Crystal	Case	Functional	Remark	Result	experiment
tetragonal CuInSe$_2$ (110) on a tetragonal MgGeAs$_2$ (110) substrate	-	r²SCAN+rVV10 with dielectric-dependent hybrid r²SCAN band edges	not checked against measurements	hole barrier from CuInSe$_2$ into MgGeAs$_2$ 0.05 eV; electron barrier from MgGeAs$_2$ into CuInSe$_2$ -0.85 eV	-
In$_{0.5625}$Ga$_{0.4375}$P$_{0.9375}$Sb$_{0.0625}$/ZnSSe (62.5% Se) heterostructure (substrate: GaAs(110))	-	HSE06 with spin–orbit coupling	-	hole barrier from In$_{0.5625}$Ga$_{0.4375}$P$_{0.9375}$Sb$_{0.0625}$ into ZnS$_{0.375}$Se$_{0.625}$ 0.858 eV; calculated band gap of In$_{0.5625}$Ga$_{0.4375}$P$_{0.9375}$Sb$_{0.0625}$ 1.603 eV; calculated band gap of ZnS$_{0.375}$Se$_{0.625}$ 2.407 eV	-
CaCo deposited on amorphous HfO$_2$	-	DFT-r2SCAN	a learned potential made the glass; this method failed a lab check: effective work function on HfO₂	effective work function (EWF) 3.246 eV	-
AlGaN (37.5% Al)/AlN heterostructure (substrate: AlN(0001))	-	HSE06 with spin–orbit coupling	-	electron barrier from Al$_{0.375}$Ga$_{0.625}$N into AlN 0.968 eV; calculated band gap of Al$_{0.375}$Ga$_{0.625}$N 4.133 eV; calculated band gap of AlN 5.636 eV	-
I41/amd Zr9S2(001) on Pnnm NiSb2(101)	-	r²SCAN+rVV10	-	work of separation 3.10 J m-2; shortest interfacial contact distance 2.60 angstrom; CPD -1.12 eV	-
monolayer ZrNCl on Sn(100)	-	r²SCAN+rVV10	-	work per unit area to rigidly separate the interface 0.288 J m-2; interlayer distance 3.472 angstrom; work function Φ of the contact 4.212 eV; ΔE$_{vac}$ on adding the sheet 0.527 eV	-
amorphous Tm$_{0.8}$Ta$_{0.2}$O$_{1.7}$/monolayer MoS$_2$ stack	-	dielectric-dependent PBE0	a learned potential made the glass; this method failed its lab check; 4f levels left out	calculated insulator band gap 5.847 eV	-
VCoSi on AlGaAs2(001)	-	DFT-r2SCAN	-	interfacial energy per unit area (γ$_{int}$) 1.99 J m-2	-
SnSe2 on ZrNCl	-	HSE06 with r²SCAN's spin-orbit shift	-	calculated band gap of ZrNCl 2.881 eV; calculated band gap of SnSe$_2$ 1.452 eV	-
Nb$_2$O$_5$ (100)–Cu (001) interface	-	r²SCAN+rVV10 with HSE06 band edges	-	Φ$_{Bn}$ 0.37 eV	-
cubic Ti$_3$InN (110) contact to orthorhombic LaYO$_3$ (100)	-	r²SCAN+rVV10 with HSE06 band edges	this method failed a lab check: a barrier's change between two metals on one substrate	Φ$_{Bn}$ 2.38 eV; Φ$_{Bp}$ 3.97 eV	-
Ag$_3$Sb in contact with CdS (0001)	-	DFT-r2SCAN	-	interfacial energy per unit area (γ$_{int}$) 0.49 J m-2	-
hexagonal V$_2$GaC (0001) contact to cubic NaH (100)	-	r²SCAN+rVV10 with HSE06 band edges	this method failed a lab check: a barrier's change between two metals on one substrate	Φ$_{Bn}$ 0.46 eV; Φ$_{Bp}$ 4.43 eV	-
Al(001)/GaAs(001) interface with As termination and Se on the As site	1.56×10¹⁴/cm²	DFT-r2SCAN	the reference site may not be converged; an idealized interface; this method failed its lab check on Si and Ge	impurity segregation energy (interface minus bulk GaAs) -0.95 eV	-
crystalline YZrN$_2$ deposited on amorphous ZrO$_2$, with 7 O/nm² at the interface	-	DFT-r2SCAN	a learned potential made the glass; this method failed its lab check	effective work function (EWF) 3.560 eV	-
Er$_5$Ga$_3$ in contact with c-BN (110)	-	DFT-r2SCAN	-	interfacial energy per unit area (γ$_{int}$) 2.49 J m-2	-
Mo-ended Mo$_3$Si (001)–Sr (111) interface	-	r²SCAN+rVV10	-	work of separation 1.89 J m-2; work of adhesion (capped at twice the metal surface energy) 0.86 J m-2; equilibrium contact angle 0 °; interfacial distance 2.11 angstrom	-
bixbyite-type In$_2$O$_3$ (110)–CuPd (110) interface	-	r²SCAN+rVV10 with HSE06 band edges	-	Φ$_{Bn}$ 0.19 eV	-
LiGaO$_2$ (100)–In (101) interface	-	r²SCAN+rVV10	-	interfacial distance 2.36 angstrom	-
tetragonal zirconia-type ZrO$_2$ (001)–Au (001) interface	-	r²SCAN+rVV10 with HSE06 band edges	-	Φ$_{Bn}$ 1.48 eV	Au on ZrO2: Schottky barrier for electrons 3.5 eV (ALD film on (100) Si, internal photoemission)
cubic ScPt (110) contact to cubic Rb$_2$Se (110)	-	r²SCAN+rVV10 with HSE06 band edges	this method failed a lab check: a barrier's change between two metals on one substrate	Φ$_{Bn}$ 0.25 eV; Φ$_{Bp}$ 2.38 eV	-
tetragonal NaMgAs (001)/cubic ScPdSb (110)	-	r²SCAN+rVV10	-	work of separation 0.72 J m-2; shortest interfacial contact distance 2.76 angstrom; interfacial dipole -1.98 eV	-
amorphous Hf$_{0.6}$Zr$_{0.4}$O$_2$/Ge stack	-	dielectric-dependent PBE0	a learned potential made the glass; this method failed its lab check	calculated insulator band gap 5.797 eV	-
IrRe on amorphous Al2O3	-	DFT-r2SCAN	a learned potential made the glass	workfunction of the detached gate metal 4.899 eV; unrelaxed W$_{ad}$ 1.756 J m-2	-
orthorhombic W$_2$C (010)/cubic GaP (110)	-	r²SCAN+rVV10	this method failed a lab check: work of separation	work of separation 2.82 J m-2	-
GaAsSb (81.25% Sb)/AlGaSb (12.5% Al) heterostructure (substrate: InAs(110))	-	HSE06 with spin–orbit coupling	-	electron barrier from GaAs$_{0.1875}$Sb$_{0.8125}$ into Al$_{0.125}$Ga$_{0.875}$Sb 0.395 eV; hole barrier from GaAs$_{0.1875}$Sb$_{0.8125}$ into Al$_{0.125}$Ga$_{0.875}$Sb -0.031 eV; calculated band gap of GaAs$_{0.1875}$Sb$_{0.8125}$ 0.377 eV; calculated band gap of Al$_{0.125}$Ga$_{0.875}$Sb 0.741 eV	-
CaCO$_3$ (10−14)–Au (111) interface	-	r²SCAN+rVV10	-	interfacial distance 2.56 angstrom	-
Cmcm SnSe(010) on P63mc InN(11-20)	-	r²SCAN+rVV10 with HSE06 band edges	-	hole barrier from SnSe into InN 1.19 eV; electron barrier from InN into SnSe 1.00 eV	-
PdSi in contact with Si (111), with segregated S	-	DFT-r2SCAN	-	interfacial energy per unit area (γ$_{int}$) 0.48 J m-2	-
cubic AlP (110)/orthorhombic ZnGeN$_2$ (010)	-	r²SCAN+rVV10	-	work of separation 1.78 J m-2; shortest interfacial contact distance 1.76 angstrom; interfacial dipole 0.35 eV	-
crystalline Ta$_3$ScN$_4$ deposited on amorphous Al$_2$O$_3$	-	DFT-r2SCAN	a learned potential made the glass	workfunction of the detached gate metal 4.027 eV; unrelaxed W$_{ad}$ 1.118 J m-2	-
cubic BeSe (111)A on a trigonal HfS$_2$ (0001) substrate	-	r²SCAN+rVV10 with HSE06 band edges	-	hole barrier from BeSe into HfS$_2$ 1.27 eV; electron barrier from HfS$_2$ into BeSe 2.76 eV	-